First-principles data

hydroxylated α-cristobalite SiO2(101) (single silanols, 4.9 OH/nm²), band of the O-H stretch of OH bonded to Hf and Si (one mode per cell) at the reacting site after the step O-H* + Hf(OEt)4 → O-Hf(OEt)3* + EtOH, 1.6 nm² supercell | GGA-PBEsol (remark: the product may have lower forms) | d_avg of the bonds involved in the stretching mode: 0.985 Å
rutile germanium dioxide, interstitial beryllium (Be_i) diffusion, path: the lowest for long-range travel along one line, charge +2 | HSE (remark: not checked against measurements) | lowest principal component of the activation elastic dipole tensor, transition state minus the orientation average of the ground state (positive if the crystal expands): -3.1 eV | intermediate principal component of the activation elastic dipole, saddle point minus orientation-averaged ground state (positive if it expands the crystal): 0.5 eV | maximum eigenvalue of the elastic dipole difference P_saddle − ⟨Pgs⟩, with ⟨ ⟩ the average over orientations (positive = expansive): 3.4 eV
a single W adatom on W(110) with Mo in a quarter of its top layer | r2SCAN+rVV10 (remark: not checked against measurements; the added element's arrangement is assumed) | lowest hopping diffusion barrier: 0.952 eV
hydroxylated wz-ZnO(0001) at a bridging-OH density of 5.6 nm⁻², reaction O-H* + InCl3 → O-InCl2* + HCl (first ligand exchange), 1.08 nm² surface cell | r2SCAN+rVV10 (remark: the polar slab has an unscreened field) | energy of the slab's highest occupied state with respect to vacuum prior to reaction: -4.21 eV | energy of the slab's lowest unoccupied state relative to the vacuum level before reaction: -2.68 eV | post-reaction HOMO level of the slab relative to E_vac (any gaseous by-product removed): -5.86 eV | vacuum-aligned lowest empty level of the slab after reaction and purge of any gaseous product: -4.29 eV